- Hf₂SiGe (P4/mmm, No. 123): MS2 average DOS within approximately ±0.4 eV of the Fermi level 0.277 states/eV per atom
- GaIn₂P₂As (I-4m2, No. 119), (100) face, 4.1 Å thick film: HSEsol calculated electronic band gap 1.93 eV
- intermetallic VSn₂ (I4/mcm, No. 140), (101) face, 8.3 Å thick film: HSEsol work function 4.34 eV
- intermetallic La₂PtAl₃ (R-3m, No. 166), neutral La vacancy, 24-atom supercell: DFT (r2SCAN) average DOS within approximately ±0.4 eV of the Fermi level 0.563 states/eV per atom
- In₃NAsSb (Cm, No. 8): MS-PBEl average DOS within approximately ±0.2 eV of the Fermi level 0.123 states/eV per atom
- TlHCl₂ (P2₁/m, No. 11), nanosheet, 2 monolayers: DFT (LDA) calculated electronic band gap 3.12 eV
- intermetallic TaMoCo₅Al (Amm2, No. 38): DFT (r2SCAN) average DOS within approximately ±0.4 eV of the Fermi level 0.801 states/eV per atom
- Hf2CuGa2 (P4/mbm), (100) surface, 12.7 Å film: DFT (r2SCAN) surface energy 2.03 J m⁻²
- intermetallic HfTi₂Mn₈Zn (P3m1, No. 156): DFT (LDA) average DOS within approximately ±0.4 eV of the Fermi level 1.192 states/eV per atom
- Bi₂In₂SSeTe₄ (Cm, No. 8): PET-MAD-S 1.6 (machine-learned potential) (remark: doubtful: it includes the strain energy of another functional's geometry) mixing energy relative to In₄SSeTe₄ and Bi₄SSeTe₄ in the Cm structure 11.56 meV per atom
- intermetallic Y₄RuCu₃ (P4/mmm, No. 123), (110) face, 7.2 Å thick film: DFT (PBEsol) work function 3.44 eV
- HfNiGe (F-43m): DFT (r2SCAN) cell parameter a 5.819 Å
- In₅GaN₆ (indium gallium nitride) (R3, No. 146), neutral antisite Ga on the In sublattice (site 1 of 3), 24-atom supercell: DFT (r2SCAN) average nearest-neighbor outward relaxation at the defect site -0.156 Å, maximum change in position of a host atom 0.167 Å
- Ca₃Ga₄Si₂ (calcium gallium silicide), slab model of the (110) surface, slab thickness of about 8 Å, indexed in the ordered cell, Ca atoms nearest the surface replaced with Sr: DFT (LDA) average DOS within approximately ±0.2 eV of the Fermi level 0.544 states/eV per atom
- La4GaSb (C2/c): optB88-vdW average DOS within approximately ±0.4 eV of the Fermi level 1.161 states/eV per atom
- Ca₂BiAs (calcium bismuth arsenide) (P4/mmm, No. 123), neutral antisite Bi on the As sublattice, pure-element reservoirs, 32-atom supercell: DFT (LDA) (remark: doubtful: it includes the strain energy of another functional's geometry) ΔEf 0.49 eV
- Ga₇Te₁₀ (gallium telluride) (R32, No. 155), substitutional Pb impurity at the Te site (site 1 of 5), 1 in every 20 substituted: evGW0@r2SCAN calculated maximum bandgap in the neighbourhood of the Fermi energy 0.949 eV
- MoTiSe₃Te (P3m1, No. 156): r2SCAN+rVV10 cell parameter a 3.456 Å, lattice constant c 13.11 Å
- YScO₃ (yttrium scandium oxide) (R3, No. 146), neutral Sc vacancy (site 2 of 2), pure-element reservoirs, 30-atom supercell: hybrid DFT (HSE06) ΔEf 13.56 eV
- intermetallic Fe₂Co (Fmmm, No. 69), (001) face, 17.8 Å thick film: DFT (PBEsol) work function 4.92 eV
- intermetallic Mg₅PdAl (P4/mmm, No. 123), neutral Al vacancy, pure-element reservoirs, 56-atom supercell: mBEEF (remark: doubtful: it includes the strain energy of another functional's geometry) ΔEf 0.90 eV
- RbNaMg2Bi2 (P4mm), Be substituting for Mg, 1 in 8: DFT (LDA) calculated energy gap between occupied and unoccupied states 0.112 eV
- CuZrF₆ (copper zirconium fluoride) (C2/m, No. 12), (100) face, 8.6 Å thick film: r2SCAN+rVV10 magnetic moment 0.12 μ_B/atom
- Ir2In5 (C2/c): r2SCAN+SOC (remark: doubtful: it includes the strain energy of another functional's geometry) ΔEf -0.25 eV/atom
- intermetallic VPt₄Pd₂ (C2/m, No. 12), (100) face, 8.6 Å thick film: optB86b-vdW work function 5.10 eV
- rocksalt TaC (Fm-3m, No. 225), substitutional Cr impurity at the Ta site, 1 in every 16 substituted: DFT (r2SCAN) cell parameter a 4.451 Å, mean distance between the dopant and its 6 nearest neighbours 2.193 Å, volume change per atom -0.757 %
- intermetallic LuCr₄Al₈ (I4/mmm, No. 139), neutral antisite Cr on the Al sublattice (14-fold site), pure-element reservoirs, 26-atom supercell: mBEEF (remark: doubtful: it includes the strain energy of another functional's geometry) ΔEf 0.82 eV
- NbW₂Mo₂S₁₀ (niobium tungsten molybdenum sulfide) (Cm, No. 8), nanosheet, layer count 1: DFT (LDA) average DOS within approximately ±0.2 eV of the Fermi level 0.259 states/eV per atom
- V₅O₁₂ (vanadium oxide) (P1, No. 1), neutral interstitial Li, O-rich case, periodic cell with 34 atoms: hybrid DFT (HSE06) ΔEf -3.68 eV
- intermetallic ZrVAg₂Ga₄ (P4mm, No. 99): hybrid DFT (HSE06) magnetic moment 0.33 μ_B/atom
- Sn₂Pb₈S₅Se₅ (P-1, No. 2), neutral antisite Sn on the Pb sublattice (site 4 of 4), pure-element reservoirs, 40-atom supercell: optB88-vdW (remark: doubtful: it includes the strain energy of another functional's geometry) ΔEf 0.20 eV
- Nb2MoReSe8 (Pmm2), neutral Re-on-Nb antisite (site 2 of 2), 24-atom cell, from the pure elements: optB88-vdW (remark: doubtful: it includes the strain energy of another functional's geometry) ΔEf 1.11 eV